First-principles data

crystal; space group; system; theory; remark; formation energy [eV]
In2GaP3; P3m1; neutral Ga-on-In antisite (site 1 of 4), 36-atom cell, from the pure elements; DFT (r2SCAN); -; -0.30
tetragonal WSi2; I4/mmm; neutral interstitial O (O_i), 27-atom cell, Si-rich; DFT (LDA); doubtful: it includes the strain energy of another functional's geometry; 0.63
CrCoS2Br2; -; neutral Co vacancy defect (Vac_Co) in a sheet, 36-atom cell, from the pure elements; SevenNet-l3i5 (machine-learned potential); -; 1.27
monoclinic Pt4GeSi; C2/m; neutral Pt-on-Ge antisite defect (Pt_Ge), 24-atom cell, from the pure elements; PET-OMAD-S (machine-learned potential); -; 2.53
CdHgSeTe; P3m1; neutral Hg-on-Cd antisite, 36-atom cell, from the pure elements; PET-OMat-S (machine-learned potential); -; 0.68
rhombohedral AgBiS2 (silver bismuth sulfide); R-3m; neutral Bi vacancy defect (Vac_Bi), 28-atom cell, from the pure elements; DFT-PBEsol; -; 1.73
W2Ni3Si; P63/mmc; neutral W vacancy, 36-atom cell, from the pure elements; DFT-PBEsol; doubtful: it includes the strain energy of another functional's geometry; 3.29
t-ZrO2; -; neutral O vacancy defect (Vac_O), 48-atom cell, Zr-rich; DFT-PBEsol; -; 0.62
Pt2Si; I4/mmm; neutral Pt vacancy, 24-atom cell, Si-rich; DFT-PBEsol; -; 0.83
monoclinic Ga2AlN3 (gallium aluminum nitride); Cm; neutral Ga vacancy defect (Vac_Ga) (site 4 of 4), 24-atom cell, from the pure elements; DFT-PBEsol; -; 7.54
BaPbZr2O6; Pmm2; neutral O vacancy (6-fold site), 30-atom cell, from the pure elements; DFT (r2SCAN); doubtful: it includes the strain energy of another functional's geometry; 7.00
tetragonal GeSi9; I-4m2; neutral Si vacancy defect (Vac_Si) (site 3 of 5), 50-atom cell, Ge-rich; MACE-MPA-0 (machine-learned potential); doubtful: a label or description may not fit the structure that was computed; 2.24